Simulation summary

Within r²SCAN+rVV10, the hexagonal C(0001)/delafossite PtCoO2(0001) interface, coincidence cell 2 is found to have an ideal work of separation of 1.50 J m⁻², a shortest interfacial contact distance of 2.15 Å and a contact potential difference (CPD) of -0.887 eV.